First-principles data

Formula  Symmetry  System  Method  Remark  Result  experimental value
zinc-blende gallium arsenide  F-43m  cell parameters taken from AlAs  HSE06@PBE  -  calculated band gap 1.2 eV  unstrained GaAs (cubic, F-43m): band gap = 1.35 eV
ordered SrZr0.5Ti0.5O3  P4/mmm  -  SevenNet-0 (machine-learned potential)  -  lowest optical phonon at the zone centre (negative if imaginary) -239.2 cm⁻¹  -
InSb3SeTe5  Cm  -  MACE-MPA-0+D3(BJ) (machine-learned potential)  -  lowest optical phonon at the zone centre (negative if imaginary) -25.29 cm⁻¹  -
Sc2MnS4Cl2  I4/mmm  shear strain of +2.25% between the [110] and [001] directions  PW91  -  net moment 0.3 μB per atom  -
Sn4GeSiO8  P3m1  -  DFT-PBEsol  -  energy of formation -1.5 eV per atom  -
Hf2ZrWN4  Cmmm  -  DFT-PBE  -  density of states within about 0.2 eV of the Fermi level 0.335 states/eV per atom  -
ordered Hg0.5Zn0.5S0.5Te0.5  P3m1  4.5 GPa  Stillinger-Weber (force field)  without LO-TO splitting  top optical phonon 436 cm⁻¹  -
PtNi3Ge2Si2  Pm  -  DFT-PBE  -  lattice constant a 5.363 Å; lattice constant b 3.483 Å; lattice constant c 5.922 Å; density 8.597 g/cm³; mean distance to the nearest neighbour 2.358 Å; β of the conventional cell 90.16 °  -